Simulation summary

Calculations on trigonal Zr<sub>3</sub>C<sub>2</sub>N in P-3m1 with r²SCAN yield a resistivity ρ at 300 K of 12.2 uOhm cm.

With r²SCAN, we obtain for tetragonal Th<sub>2</sub>NiC<sub>2</sub> in I4/mmm a resistivity ρ at 300 K of 28.2 uOhm cm.

Calculations on monoclinic Mo<sub>3</sub>C<sub>2</sub> in C2/m with r²SCAN yield a resistivity ρ at 300 K of 97.2 uOhm cm. Experiment gives Mo3C2 (phase not stated) a resistivity of 49 μΩ cm (298 K).

With r²SCAN, we obtain for trigonal Cu<sub>3</sub>Ga<sub>3</sub>Al in P-3m1 a resistivity ρ at 300 K of 9.2 uOhm cm.